a learned potential, harmonic, on a structure that the potential relaxed and DFT didn't run on LiGdGe30Te24Se8 (No. 8), element: Li finished: lowest Γ-point optical phonon frequency from a machine-learned potential (negative if imaginary) = 34 cm-1, MLIP highest zone-center phonon frequency without the non-analytical correction = 248 cm-1, MLIP-predicted frequency of the softest cell-doubling mode (negative for an unstable mode) = 21 cm-1, largest imaginary phonon frequency from a machine-learning potential (given as negative, 0 if none) = 0 cm-1, MLIP maximum phonon frequency = 253 cm-1, mean phonon frequency ⟨ω⟩ (MLIP) = 110 cm-1